Simulation summary

| Formula | Theory | K0 [GPa] | measured |
|---|---|---|---|
| B1 CaTe | LAK | 45 | bulk modulus 41.8 GPa (rocksalt) |